DFT results

* Rb2MgPa2Te6 (space group C2/m): r2SCAN+rVV10 average Bader charge of Rb 0.80 e, average Bader charge of Mg 1.65 e, average Bader charge of Pa 1.93 e, average Bader charge of Te -1.19 e
* NaSr2AmTi4O12 (space group P-42m): DFT (r2SCAN) average Bader charge of Na 0.90 e, average Bader charge of Sr 1.62 e, average Bader charge of Am 2.13 e, average Bader charge of Ti 2.34 e, average Bader charge of O -1.30 e
* C14H8AgN3O3 (space group P-1): r2SCAN+rVV10 average Bader charge of H 0.08 e
* PtCs3O2 (space group Pnnm): r2SCAN+rVV10 average Bader charge of Cs 0.78 e, average Bader charge of Pt 0.01 e, average Bader charge of O -1.17 e
* Mg11Ba (space group I41/amd): DFT (r2SCAN) average Bader charge of Mg -0.10 e
* AlLaBa (space group Cmcm): DFT (r2SCAN) average Bader charge of Ba 0.45 e, average Bader charge of La 0.81 e, average Bader charge of Al -1.27 e
* Al5NiFe (space group Amm2): DFT (r2SCAN) average Bader charge of Fe -4.94 e
* TaCs2I6 (space group Fm-3m): r2SCAN+rVV10 average Bader charge of Cs 0.83 e, average Bader charge of Ta 1.74 e, average Bader charge of I -0.57 e
* CoCeKSe3 (space group Cmcm): r2SCAN+rVV10 average Bader charge of K 0.82 e, average Bader charge of Ce 1.80 e, average Bader charge of Co 0.65 e, average Bader charge of Se -1.09 e
* C18H14N2O2 (space group P-1): r2SCAN+rVV10 average Bader charge of H 0.09 e
* Ba4CaAg (space group P4/mmm): DFT (r2SCAN) average Bader charge of Ba 0.52 e, average Bader charge of Ca -0.61 e, average Bader charge of Ag -1.48 e
* Pt6Ni5Co (space group Cmmm): DFT (r2SCAN) average Bader charge of Co 0.67 e, average Bader charge of Ni 0.42 e, average Bader charge of Pt -0.46 e
* manganese(IV) sulfate (Mn(SO4)2) (space group P-1): r2SCAN+U+rVV10 average Bader charge of Mn 2.12 e, average Bader charge of S 4.06 e, average Bader charge of O -1.28 e
* Cu4Ce4Cs2S9 (space group C2/m): DFT (r2SCAN) average Bader charge of Cs 0.80 e, average Bader charge of Ce 1.84 e, average Bader charge of Cu 0.45 e, average Bader charge of S -1.19 e
* Ga5Rh6Ni (space group Immm): DFT (r2SCAN) average Bader charge of Ni 0.29 e, average Bader charge of Rh -0.61 e, average Bader charge of Ga 0.68 e
* C10H4I2 (space group P21/c): r2SCAN+rVV10 average Bader charge of H 0.05 e
* SnCe3Na3S8 (space group R-3m): r2SCAN+rVV10 average Bader charge of Na 0.86 e, average Bader charge of Ce 1.90 e, average Bader charge of Sn 1.57 e, average Bader charge of S -1.23 e
* FeMnCrGe (space group I-4m2): DFT (r2SCAN) average Bader charge of Cr 0.52 e, average Bader charge of Mn 0.34 e, average Bader charge of Fe 0.00 e, average Bader charge of Ge -0.86 e
* Mn8AgLa7O23 (space group Pm): r2SCAN+U average Bader charge of Ag 0.64 e, average Bader charge of La 2.15 e, average Bader charge of Mn 1.77 e, average Bader charge of O -1.30 e
* FeCoMgO4 (space group P4122): r2SCAN+U average Bader charge of Mg 1.75 e, average Bader charge of Co 1.52 e, average Bader charge of Fe 1.92 e, average Bader charge of O -1.30 e
* Sc9Mg5Ni4 (space group P4/mmm): DFT (r2SCAN) average Bader charge of Mg 0.06 e
* Cd2AgCe (space group Fm-3m): DFT (r2SCAN) average Bader charge of Ce 1.30 e, average Bader charge of Ag -0.54 e, average Bader charge of Cd -0.38 e
* Np2Ba3O4N3 (space group P-1): DFT (r2SCAN) average Bader charge of Ba 1.53 e, average Bader charge of Np 2.43 e, average Bader charge of O -1.30 e, average Bader charge of N -1.41 e
* Co6LiGe6 (space group P6/mmm): DFT (r2SCAN) average Bader charge of Co -0.14 e, average Bader charge of Ge -0.01 e
* NbLi2O3 (space group P-1): DFT (r2SCAN) average Bader charge of Li 0.90 e, average Bader charge of Nb 2.37 e, average Bader charge of O -1.39 e
* Ti5Hf (space group Immm): DFT (r2SCAN) average Bader charge of Ti 0.07 e
* C17H13F3N2O3S (space group P-1): r2SCAN+rVV10 average Bader charge of H 0.09 e
* Zn2MgSr2Ba5 (space group P4/mbm): DFT (r2SCAN) average Bader charge of Sr 0.25 e
* C22H14O3 (space group Cc): r2SCAN+rVV10 average Bader charge of H 0.07 e
* CrMnRuSi (space group I-4m2): DFT (r2SCAN) average Bader charge of Cr 0.69 e, average Bader charge of Mn 0.49 e, average Bader charge of Ru -0.83 e, average Bader charge of Si -0.35 e
* MgBa4SbO8 (space group Cmmm): DFT (r2SCAN) average Bader charge of Ba 1.55 e, average Bader charge of Mg 1.76 e, average Bader charge of Sb 2.98 e, average Bader charge of O -1.37 e
* Cs3U2NpSe9 (space group P-3m1): r2SCAN+rVV10 average Bader charge of Cs 0.81 e, average Bader charge of U 1.99 e, average Bader charge of Np 1.89 e, average Bader charge of Se -0.92 e